| compound | case | theory | remark | result |
|---|---|---|---|---|
| a-Al₂O₃ (7.2 OH/nm²) after the reaction O-H* + Mo(NMe2)4 → O-Mo(NMe2)3* + HNMe2 | reaction Mo(NMe2)3* + H2 → MoH(NMe2)2* + HNMe2, supercell area of 1.11 nm² | HSE06-D3(BJ)//r2SCAN+rVV10 | not checked against measurements; a structure isn't fully relaxed; one patch of a glass that a learned potential made; the precursor's own reaction is doubtful; the slab has a lower form | reaction energy (from the separated reactants to the separated products) 0.52 eV |
| amorphous Si₃N₄ surface with 4.3 NH₂ nm⁻² and 4.3 NH nm⁻² | reaction N-H* + MoCl5 → N-MoCl4* + HCl at a full inhibitor layer of acetic acid (bound by AcOH + NH2* → C2H3O2* + NH3; 4.3 per nm²), less one molecule per cell,, supercell area of 1.16 nm² | HSE06-D3(BJ)//r2SCAN+rVV10 | not checked against measurements; its edge-sharing tetrahedra may be unusually reactive; one patch of a glass that a learned potential made; the slab has a lower form | reaction energy (from the separated reactants to the separated products) -0.79 eV |
| chlorine-transfer step Cp2ScCl* + Al(CH₃)₂Cl* → Cp2Sc* + Al(CH₃)₂Cl₂* on Al₃Sc(111) with Al/Sc termination | - | optB88-vdW//rev-vdW-DF2 | this method puts whole depositions too far uphill | reaction energy (each species adsorbed separately) 0.42 eV |
| dissociation of adsorbed SiCl₃OH into adsorbed SiCl₃ and OH on the Si-terminated Mo₅Si₃(110) surface | - | optB88-vdW//rev-vdW-DF2 | not checked against measurements | reaction energy (each species adsorbed separately) -0.73 eV |